DFT results

Task: estimate the r2SCAN+rVV10 result for the reaction Hf(OtBu)4 → C16H35HfO4* + H* (by C-H scission; Hf(OtBu)4 = tetrakis(tert-butoxo)hafnium) at a full inhibitor layer of ethanol (bound by EtOH → C2H5O* + ½ H2; 5.7 per nm²), less one molecule per cell, on bare Ru(0001) (1.57 nm² cell) (remark: not checked against measurements; the inhibitors move aside, over an unknown barrier).
Answer: reaction energy with the products still adsorbed, referenced to the separated reactants -0.49 eV